DFT results

isolated system of one neutral sodium atom and one neutral potassium atom, lowest state found, referenced to the free atoms; scalar-relativistic CCSD(T) (remark: not checked against measurements); interaction energy ΔE_int at 2.6 Å -0.102 eV; interaction energy ΔE_int at 2.8 Å -0.347 eV
isolated system of one neutral gallium atom and one neutral platinum atom, lowest state found, referenced to the free atoms; scalar-relativistic MP2 (remark: not checked against measurements; lacks spin-orbit coupling, which matters here); interaction energy ΔE_int at 1.6 Å 6.354 eV; interaction energy ΔE_int at 1.8 Å -1.073 eV; interaction energy ΔE_int at 2 Å -3.606 eV
an isolated pair of neutral Zn and Te atoms, lowest electronic state found, relative to the separate atoms; scalar-relativistic r2SCAN (remark: not checked against measurements); interaction energy ΔE_int at 2.2 Å -0.823 eV; interaction energy ΔE_int at 2.4 Å -0.927 eV
isolated system of one neutral aluminum atom and one neutral lead atom, lowest state found, referenced to the free atoms; scalar-relativistic MP2 (remark: not checked against measurements; lacks spin-orbit coupling, which matters here); interaction energy ΔE_int at 1 Å 136.1 eV; interaction energy ΔE_int at 1.1 Å 87.65 eV; interaction energy ΔE_int at 1.2 Å 57.52 eV; interaction energy ΔE_int at 1.3 Å 38.28 eV; interaction energy ΔE_int at 1.4 Å 25.63 eV; interaction energy ΔE_int at 1.5 Å 17.12 eV
an isolated pair of neutral Sr and Ru atoms, lowest electronic state found, relative to the separate atoms; scalar-relativistic MP2 (remark: not checked against measurements; far from CCSD(T), as second order isn't enough); interaction energy ΔE_int at 1.5 Å 13.12 eV; interaction energy ΔE_int at 1.6 Å 6.230 eV; interaction energy ΔE_int at 1.8 Å -0.218 eV
isolated system of one neutral molybdenum atom and one neutral thallium atom, lowest state found, referenced to the free atoms; scalar-relativistic PBE0 (remark: not checked against measurements); interaction energy ΔE_int at 0.9 Å 450.8 eV; interaction energy ΔE_int at 1 Å 282.8 eV
isolated system of one neutral technetium atom and one neutral bismuth atom, lowest state found, referenced to the free atoms; scalar-relativistic MP2 (remark: not checked against measurements; lacks spin-orbit coupling, which matters here); interaction energy ΔE_int at 2.2 Å -1.340 eV; interaction energy ΔE_int at 2.4 Å -1.630 eV
isolated system of one neutral lithium atom and one neutral zinc atom, lowest state found, referenced to the free atoms; scalar-relativistic MP2 (remark: not checked against measurements); interaction energy ΔE_int at 1.3 Å 7.285 eV; interaction energy ΔE_int at 1.4 Å 5.421 eV; interaction energy ΔE_int at 1.5 Å 4.050 eV; interaction energy ΔE_int at 1.6 Å 3.036 eV; interaction energy ΔE_int at 1.8 Å 1.756 eV; interaction energy ΔE_int at 2 Å 0.918 eV
an isolated pair of neutral He and Be atoms, lowest electronic state found, relative to the separate atoms; scalar-relativistic ωB97M-V (remark: not checked against measurements); interaction energy ΔE_int at 0.25 Å 181.2 eV; interaction energy ΔE_int at 0.3 Å 131.4 eV; interaction energy ΔE_int at 0.35 Å 97.40 eV; interaction energy ΔE_int at 0.4 Å 73.06 eV; interaction energy ΔE_int at 0.45 Å 55.26 eV; interaction energy ΔE_int at 0.5 Å 42.07 eV
isolated system of one neutral silver atom and one neutral indium atom, lowest state found, referenced to the free atoms; scalar-relativistic r2SCAN (remark: not checked against measurements); interaction energy ΔE_int at 2.4 Å -1.681 eV
isolated system of one neutral potassium atom and one neutral hafnium atom, lowest state found, referenced to the free atoms; scalar-relativistic r2SCAN (remark: not checked against measurements; lacks spin-orbit coupling, which matters here); interaction energy ΔE_int at 1.6 Å 14.08 eV; interaction energy ΔE_int at 1.8 Å 6.704 eV; interaction energy ΔE_int at 2 Å 3.244 eV; interaction energy ΔE_int at 2.2 Å 1.566 eV; interaction energy ΔE_int at 2.4 Å 0.675 eV; interaction energy ΔE_int at 2.6 Å 0.162 eV
isolated system of one neutral phosphorus atom and one neutral scandium atom, lowest state found, referenced to the free atoms; scalar-relativistic ωB97M-V (remark: not checked against measurements); interaction energy ΔE_int at 1 Å 75.44 eV; interaction energy ΔE_int at 1.1 Å 47.34 eV; interaction energy ΔE_int at 1.2 Å 29.81 eV; interaction energy ΔE_int at 1.3 Å 19.10 eV; interaction energy ΔE_int at 1.4 Å 12.14 eV; interaction energy ΔE_int at 1.5 Å 7.288 eV
isolated system of one neutral fluorine atom and one neutral cadmium atom, lowest state found, referenced to the free atoms; scalar-relativistic Hartree-Fock (remark: not checked against measurements); interaction energy ΔE_int at 1.8 Å -1.177 eV
isolated system of one neutral vanadium atom and one neutral yttrium atom, lowest state found, referenced to the free atoms; scalar-relativistic CCSD(T) (remark: not checked against measurements); interaction energy ΔE_int at 0.35 Å 4216.0 eV; interaction energy ΔE_int at 0.4 Å 2896.4 eV; interaction energy ΔE_int at 0.45 Å 2067.7 eV; interaction energy ΔE_int at 0.5 Å 1522.1 eV; interaction energy ΔE_int at 0.6 Å 870.0 eV; interaction energy ΔE_int at 0.7 Å 519.1 eV
an isolated pair of neutral Mn and Sr atoms, lowest electronic state found, relative to the separate atoms; scalar-relativistic r2SCAN (remark: not checked against measurements); interaction energy ΔE_int at 1.2 Å 44.66 eV; interaction energy ΔE_int at 1.3 Å 28.55 eV; interaction energy ΔE_int at 1.4 Å 18.38 eV; interaction energy ΔE_int at 1.5 Å 12.04 eV; interaction energy ΔE_int at 1.6 Å 7.910 eV; interaction energy ΔE_int at 1.8 Å 3.516 eV
an isolated pair of neutral C and Te atoms, lowest electronic state found, relative to the separate atoms; scalar-relativistic ωB97M-V (remark: not checked against measurements); interaction energy ΔE_int at 0.45 Å 909.1 eV; interaction energy ΔE_int at 0.5 Å 680.4 eV; interaction energy ΔE_int at 0.6 Å 389.5 eV; interaction energy ΔE_int at 0.7 Å 232.3 eV; interaction energy ΔE_int at 0.8 Å 144.8 eV; interaction energy ΔE_int at 0.9 Å 93.65 eV